crystal & symmetry & case & theory & result \\
\hline
Pd$_4$ZnPb & P$\bar{6}$m2, hexagonal & same cell size and shape as Ni$_4$ZnPb & r²SCAN & density of states N(E) averaged over approximately E$_F$ ± 0.2 eV 0.306 states/eV per atom \\
LiMg$_2$Ag & Fm$\bar{3}$m, cubic & uniaxial ε_[111] = +1.5%, ε$_⊥$ = 0 & r²SCAN & density of states N(E) averaged over approximately E$_F$ ± 0.2 eV 0.323 states/eV per atom; ⟨v$_F$⟩ 10.92 10⁵ m/s; E$_{strain}$ 0.997 meV per atom; uniaxial stress (+ tensile, − compressive) 1.429 GPa \\
AlBNAs & P3m1, trigonal & - & rev-vdW-DF2 & density of states N(E) averaged over approximately E$_F$ ± 0.2 eV 0.128 states/eV per atom \\
CrB-type calcium monosilicide & Cmcm, orthorhombic & pressure: 6 GPa & DFT-LDA & density of states N(E) averaged over approximately E$_F$ ± 0.2 eV 0.459 states/eV per atom \\